1. beta-BiI (space group C2/m): Boltzmann transport in two models of scattering (r²SCAN's bands fitted to HSE06's, with spin-orbit coupling) two-signed Seebeck coefficient at 600 K -26 μV/K